Calculated properties

When the (001) surface of Ba2Cu2Cd2S5 (No. 12) (outermost layer a half-occupied layer of S, subsurface S and Ba) is calculated with r2SCAN, the surface energy γ is 0.57 J m⁻².